DFT results

Task: estimate the HSE result for Mn_i in diamond cubic elemental silicon (charge +1, spin 2, about C3v symmetry, nucleus: Si with 4 Si at 2.35 to 2.43 Å and 1 Mn at 2.78 Å, 2.78 Å from the atom with the most spin, mean of 3 alike) (remark: the isotropic part lacks core polarization).
Answer: smallest-magnitude principal value of the ²⁹Si hyperfine tensor -1.80 MHz, ²⁹Si hyperfine parameter A_2 (principal values ordered by magnitude) -2.58 MHz and largest-magnitude principal value of the ²⁹Si hyperfine tensor -3.63 MHz

Q: What does HSE give for interstitial Ti in 4H-SiC (space group P63mc) (4H polytype, charge +1, spin 3/2, about C3v symmetry, nucleus: Si with 4 C at 1.88 to 1.89 Å, 3.68 Å from the atom with the most spin, mean of 3 alike) (remark: the isotropic part lacks core polarization)?
A: The smallest-magnitude principal value of the ²⁹Si hyperfine tensor is -3.71 MHz, the ²⁹Si hyperfine parameter A_2 (principal values ordered by magnitude) is -3.74 MHz and the largest-magnitude principal value of the ²⁹Si hyperfine tensor is -5.00 MHz.

Task: estimate the HSE result for Si on N's site in β-Si3N4 (space group P63/m) (charge +2, spin 1/2, on the N site with 3 Si at a mean 1.73 Å, about C1 symmetry, nucleus: Si with 4 N at 1.71 to 1.87 Å, 2.91 Å from the atom with the most spin) (remark: the isotropic part lacks core polarization).
Answer: smallest-magnitude principal value of the ²⁹Si hyperfine tensor -10.0 MHz, ²⁹Si hyperfine parameter A_2 (principal values ordered by magnitude) -10.6 MHz and largest-magnitude principal value of the ²⁹Si hyperfine tensor -13.3 MHz

Task: estimate the HSE result for V_Hf in hafnon (hafnium(IV) silicate) (charge -1, spin 1/2, about C1 symmetry, nucleus: Si with 4 O at 1.58 to 1.66 Å, 3.24 Å from the atom with the most spin) (remark: this charge is never the stable one; the isotropic part lacks core polarization).
Answer: smallest-magnitude principal value of the ²⁹Si hyperfine tensor 0.10 MHz, ²⁹Si hyperfine parameter A_2 (principal values ordered by magnitude) 1.11 MHz and largest-magnitude principal value of the ²⁹Si hyperfine tensor 1.23 MHz